Computed values

amorphous InGaZnO_x (In/Ga/Zn molar ratio 3/2/1), Ga atom (bonded to 4 O; 3.19 Å from the defect) at an O vacancy (charge +2; the missing O was bonded to 1 In and 2 Ga; nearest metals In at 2.2 Å, Ga at 2.4 Å, Ga at 3.2 Å, In at 3.7 Å and Ga at 3.8 Å)
functional: r2SCAN meta-GGA
remark: not checked against measurements; a learned potential made the glass; without the cell's charged background, about 0.2 eV higher per unit of positive charge; with the core hole its sign may differ
Ga 1s binding energy shift in the initial-state approximation, relative to the Ga mean in the pristine film: -0.39 eV
initial-state Ga 1s core-level shift (CLS) from the same atom's binding energy in the pristine structure: 0.00 eV

a shorted capacitor of tetragonal (P4mm) PbTiO3 (001) on SrO-ended SrRuO3(001) and under SrO-ended SrMoO3(001), 17 cation planes thick, ending in TiO2, cubic perovskite SrRuO3 and cubic perovskite SrMoO3 strained to fit the film, abrupt single-domain model, polarized away from the top interface, reached by spontaneous reversal from the opposite polarity, planes counted from the interface that the polarization points away from
functional: r2SCAN+rVV10
remark: not checked against measurements
PDOS of cation plane 13 at the Fermi level: 0.092 per eV per cation
PDOS of cation plane 14 at the Fermi level: 0.0027 per eV per cation
PDOS of cation plane 15 at the Fermi level: 0.33 per eV per cation
PDOS of cation plane 16 at the Fermi level: 0.0046 per eV per cation
PDOS of cation plane 17 at the Fermi level: 0.29 per eV per cation

2H-MoTe2 (P63/mmc) with Tc on 4.17% of the Mo sites (5.4×10²⁰ cm⁻³), bulk layered crystal, periodic array of neutral dopants, at the undoped r2SCAN+rVV10 lattice, site symmetry mm2, no spin-orbit coupling
functional: LAK on r2SCAN+rVV10 geometries
remark: not checked against measurements; another form is close in energy, and other methods may prefer it
total spin moment per impurity: 1 Bohr magnetons
Tc local moment: 0.61 Bohr magnetons
magnetic moment on the nearest neighbors of Tc: 0.00 Bohr magnetons

SrZrO3 (perovskite, 8 f.u. cell, 2 Sn in place of Zr), one quasi-random atomic arrangement, lattice vectors frozen at their stress-free values, symmetry P21/m, pseudo-cubic axes a, b, c from shortest to longest, one domain at 0 K
functional: DFT (PBEsol)
remark: not checked against measurements
secant permittivity along a between ±1 MV/cm: 33.5
induced polarization along the a axis at E = 1 MV/cm: 2.87 μC/cm2
energy-storage density W at E = 1 MV/cm (E ∥ a): 1.45 J/cm³